Computed values

We ran r2SCAN-D4//PBE0-D3(BJ) on the gas-phase reaction Hf(OMe)4 → Hf(OMe)3 + OMe (remark: not checked against measurements) and found that its bond dissociation enthalpy at 298 K is 458.7 kJ/mol.
When the gas-phase reaction AlH2(OSiMe3) → AlH2 + OSiMe3 is calculated with PBE0-D3(BJ) (remark: not checked against measurements), the bond dissociation enthalpy at 298 K is 535.5 kJ/mol and the reaction entropy at 298 K and 1 bar is 146 J/(mol K).
When the gas-phase reaction WO(OEt)4 → WO(OEt)3 + OEt is calculated with CCSD(T)//PBE0-D3(BJ) (remark: not checked against measurements), the bond dissociation enthalpy at 298 K is 376.8 kJ/mol.
When the gas-phase reaction Li(nacnac) → Li + nacnac (nacnac: N,N'-dimethyl-2,4-pentanediiminato) is calculated with CCSD(T)//PBE0-D3(BJ) (remark: not checked against measurements), the bond dissociation enthalpy at 298 K is 395.3 kJ/mol.
When the gas-phase reaction InMe2(CH2tBu) → InMe2 + CH2tBu is calculated with PBE0-D3(BJ) (remark: not checked against measurements), the bond dissociation enthalpy at 298 K is 243.4 kJ/mol and the reaction entropy at 298 K and 1 bar is 191 J/(mol K).
We ran r2SCAN-D4//PBE0-D3(BJ) on the gas-phase reaction SnCl(OiPr)3 → SnCl(OiPr)2 + OiPr (remark: not checked against measurements) and found that its bond dissociation enthalpy at 298 K is 289.9 kJ/mol.
We ran r2SCAN-D4//PBE0-D3(BJ) on the gas-phase reaction SiCl3(NHEt) → SiCl3 + NHEt (remark: not checked against measurements) and found that its bond dissociation enthalpy at 298 K is 399.1 kJ/mol.
When the gas-phase reaction CrO2(NH2)2 → CrO2(NH2) + NH2 is calculated with r2SCAN-D4//PBE0-D3(BJ) (remark: not checked against measurements), the bond dissociation enthalpy at 298 K is 284.3 kJ/mol.
We ran ωB97M(2)//PBE0-D3(BJ) on the gas-phase reaction SnMe3Cl → SnMe2Cl + Me and found that its bond dissociation enthalpy at 298 K is 296.6 kJ/mol.
When the gas-phase reaction InF(OH)2 → In(OH)2 + F is calculated with CCSD(T)//PBE0-D3(BJ) (remark: not checked against measurements), the bond dissociation enthalpy at 298 K is 447.1 kJ/mol.
When the gas-phase reaction Pt(guan)2 → Pt(guan) + guan (guan: N,N'-diisopropyl-2-dimethylamidoguanidinato) is calculated with ωB97M(2)//PBE0-D3(BJ) (remark: not checked against measurements), the bond dissociation enthalpy at 298 K is 481.9 kJ/mol.
When the gas-phase reaction Mg(nacnac)2 → Mg(nacnac) + nacnac (nacnac: N,N'-dimethyl-2,4-pentanediiminato) is calculated with ωB97M-V//PBE0-D3(BJ) (remark: not checked against measurements), the bond dissociation enthalpy at 298 K is 472.5 kJ/mol, the Gibbs energy of reaction at 298 K and 1 bar is 407 kJ/mol, the Gibbs energy of reaction at 500 K and 1 bar is 361 kJ/mol and the Gibbs energy of reaction at 700 K and 1 bar is 315 kJ/mol.
We ran PBE0-D3(BJ) on the gas-phase reaction Zn(dmap)2 → Zn(dmap) + dmap (dmap: 1-dimethylamino-2-propoxo) (remark: not checked against measurements) and found that its bond dissociation enthalpy at 298 K is 387.5 kJ/mol and its reaction entropy at 298 K and 1 bar is 225 J/(mol K).
We ran PBE0-D3(BJ) on the gas-phase reaction BMe3(OH2) → BMe3 + H2O (remark: this method missed its lab check) and found that its bond dissociation enthalpy at 298 K is 7.7 kJ/mol and its reaction entropy at 298 K and 1 bar is 146 J/(mol K).
We ran ωB97M(2)//PBE0-D3(BJ) on the gas-phase reaction ZrF3Cl → ZrF3 + Cl (remark: not checked against measurements) and found that its bond dissociation enthalpy at 298 K is 492.2 kJ/mol.
When the gas-phase reaction GaEt3(SMe2) → GaEt3 + Me2S is calculated with CCSD(T)//PBE0-D3(BJ), the bond dissociation enthalpy at 298 K is 59.3 kJ/mol.
When the gas-phase reaction YCl3(NHMe2) → YCl3 + HNMe2 is calculated with ωB97M-V//PBE0-D3(BJ) (remark: not checked against measurements), the bond dissociation enthalpy at 298 K is 162.2 kJ/mol, the Gibbs energy of reaction at 298 K and 1 bar is 116 kJ/mol, the Gibbs energy of reaction at 500 K and 1 bar is 82 kJ/mol and the Gibbs energy of reaction at 700 K and 1 bar is 49 kJ/mol.
We ran ωB97M-V//PBE0-D3(BJ) on the gas-phase reaction Zr(OMe)4(NH2Me) → Zr(OMe)4 + MeNH2 (remark: not checked against measurements) and found that its bond dissociation enthalpy at 298 K is 63.8 kJ/mol, its Gibbs energy of reaction at 298 K and 1 bar is 22 kJ/mol, its Gibbs energy of reaction at 500 K and 1 bar is -7 kJ/mol and its Gibbs energy of reaction at 700 K and 1 bar is -35 kJ/mol.
When the gas-phase reaction MoF4(OH) → MoF4 + OH is calculated with ωB97M(2)//PBE0-D3(BJ) (remark: not checked against measurements), the bond dissociation enthalpy at 298 K is 339.7 kJ/mol.
When the gas-phase reaction Si(CH2tBu)(OMe)3 → Si(OMe)3 + CH2tBu is calculated with PBE0-D3(BJ), the bond dissociation enthalpy at 298 K is 376.4 kJ/mol and the reaction entropy at 298 K and 1 bar is 210 J/(mol K).
When the gas-phase reaction AlEt3(CO) → AlEt3 + CO is calculated with PBE0-D3(BJ) (remark: this method missed its lab check), the bond dissociation enthalpy at 298 K is 39.5 kJ/mol and the reaction entropy at 298 K and 1 bar is 138 J/(mol K).
We ran ωB97M(2)//PBE0-D3(BJ) on the gas-phase reaction Zn(iBu)2 → Zn(iBu) + iBu (remark: the same calculation in ωB97M-V missed its lab check) and found that its bond dissociation enthalpy at 298 K is 297.8 kJ/mol.
We ran r2SCAN-D4//PBE0-D3(BJ) on the gas-phase reaction SiHCl3 → SiCl3 + H and found that its bond dissociation enthalpy at 298 K is 363.4 kJ/mol.
We ran r2SCAN-D4//PBE0-D3(BJ) on the gas-phase reaction Lu(OH)3 → Lu(OH)2 + OH (remark: not checked against measurements) and found that its bond dissociation enthalpy at 298 K is 487.8 kJ/mol.